Simulation summary

formula  theory  remark  formation energy per atom (from solid Rh and black phosphorus) [eV per atom]
skutterudite RhP3  optB88-vdW//rev-vdW-DF2  not checked against measurements  -0.6